First-principles data

Q: What does r2SCAN give for Ca8PtIn2 (C2/m)?
A: The avg. Bader vol. (Ca) is 18.6 Å³, the avg. Bader vol. (Pt) is 64.6 Å³ and the avg. Bader vol. (In) is 66.7 Å³.

Task: estimate the r2SCAN result for orthorhombic LiCaHg (Cmcm).
Answer: interband contribution to ε2 at 3 eV 2.6 and interband contribution to ε2 at 5 eV 2.6